compound; symmetry; case; theory; remark; result
CuCrO₄ (copper(II) chromate); Cmcm; -; PBEsol; -; "electronic DOS in a window of about ±0.4 eV centered on the Fermi energy 0.431 states/eV per atom; spin polarization ratio near the Fermi energy -46.12 %; maximum local spin moment 0.557 μ_B"
Pt₄SSe₅Te₂; P1; neutral antisite S on the Pt sublattice (site 4 of 4), 24-atom cell, from the pure elements; PET-OMat-S (machine-learned potential); doubtful: it includes the strain energy of another functional's geometry; E_form 2.5 eV